Zn2LaBiO6 (space group R-3, no. 148), +3.6% shear deformation between [11-20] and [1-100] by DFT (r2SCAN) (remark: doubtful) => hole effective mass (harmonic mean over directions) 1.558 mₑ
Pb2Zn5S5Se2 (space group R3m) by DFT-PBEsol => hole effective mass (harmonic mean over directions) 0.401 mₑ